First-principles data

LiSrRhF6 (P312) was studied in r²SCAN, where its electron effective mass equals 10.00 electron masses.